NaSn$_2$MoF$_8$ (space group P-1) by r2SCAN+U → hole mass (at 8° from [1−10]) 1.7 m_e, hole mass (at 13° from c) 5.7 m_e, hole mass (at 23° from [110]) 20 m_e
Rb2NaGaI4 (space group P2/m) by r2SCAN+rVV10 → hole mass (along a) 1.5 m_e, hole mass (along b) 2.5 m_e, hole mass (normal to the ab plane) 13 m_e
Rb$_4$Au$_2$O (space group I4/mmm) by r2SCAN → hole mass (in the ab plane) 1.0 m_e
Mg$_2$(SO$_3$)(SO$_4$) (space group P-1) by r2SCAN → hole mass (at 21° from b) 5.4 m_e, hole mass (at 23° from [1−10]) 10 m_e, hole mass (at 4° from the normal to the ab plane) 48 m_e
Sr$_3$CoO$_5$ (space group I4/mcm) by r2SCAN+U → hole mass (in the ab plane) 1.6 m_e, hole mass (along c) 15 m_e
(NH$_4$)$_3$Ta$_2$(NH)$_3$Cl$_7$ (space group Cmcm) by r2SCAN+rVV10 → hole mass (along c) 1.6 m_e, hole mass (along a) 8.7 m_e
FeSc2SnO6 (space group P1) by r2SCAN+U → hole mass (at 6° from [110]) 20 m_e
Ba$_2$CaOs$_3$O$_{12}$ (space group C2) by r2SCAN → hole mass (at 27° from the normal to the ab plane) 1.6 m_e, hole mass (along b) 3.4 m_e, hole mass (at 7° from [10−1]) 8.3 m_e
EuScSi$_2$O$_7$ (space group C2) by r2SCAN → hole mass (along b) 3.7 m_e, hole mass (at 10° from [101]) 4.1 m_e, hole mass (at 12° from [10−1]) 19 m_e
BeO (space group P42/mnm) by r2SCAN → hole mass (in the ab plane) 1.4 m_e, hole mass (along c) 3.0 m_e
C$_6$H$_{10}$CuN$_8$O$_6$ (space group P-1) by r2SCAN+rVV10 → hole mass (at 6° from b) 16 m_e, hole mass (at 21° from [10−1]) 30 m_e, hole mass (at 23° from [101]) 47 m_e
K2NiF4-type Cs2CdCl4 (space group I4/mmm) by r2SCAN+rVV10 → hole mass (in the ab plane) 1.0 m_e, hole mass (along c) 31 m_e